Simulation summary

Calculations on rhombohedral Ge₃C (R3m) with DFT (PBEsol) yield a formation energy per atom of 0.56 eV/atom.
With DFT (r2SCAN), we obtain for cubic LiHfRhSi (F4̄3m) a formation energy per atom of -0.83 eV/atom.